Computed values

* diamond-cubic Ge (Fd-3m), N on Ge's site next to interstitial O, at the measured lattice, charge 0, C1 symmetry: HSE06 (remark: the cell may be too small) mean distance from O to 2 Ge neighbours (for the defect's O, 64-site cell, one k-point) 1.764 Å, mean distance from N to 3 Ge neighbours (for the defect's N, 64-site cell, one k-point) 1.937 Å